Computed values

At the r²SCAN on r²SCAN+rVV10 geometries level, a free-standing HfO₂ slab (parent phase: tetragonal P42/nmc, orientation: (100), cation layers: 8) (indexed on a 3.6 × 3.6 × 5.2 Å cell, with 1 HF taken up on each face per 37 Å² cell) (remark: not checked against measurements; it may have no barrier to the lower form; only metastable) shows a surface energy σ (mean of both faces, relative to the crystal and free HF at 0 K) of 0.47 J m-2 and an energy with respect to the bulk monoclinic (P21/c) phase and isolated HF at 0 K of 282.4 meV per cation.
According to PBEsol on r²SCAN+rVV10 geometries, a freestanding (100)-oriented ZrO₂ thin film 6 cation layers thick, cut from the ferroelectric orthorhombic Pca2_1 phase (polar axis c, at -3% biaxial strain, bare) (remark: not checked against measurements) has a surface energy σ (mean of both faces, relative to the equally strained crystal) of 1.52 J m-2, an energy relative to the unstrained bulk monoclinic (P21/c) phase of 496.3 meV per cation, a parent-crystal energy at the film's strain, referenced to the bulk monoclinic P21/c phase at zero strain of 113.2 meV per cation and an abs. face-to-face vacuum-level offset of 0.00 eV.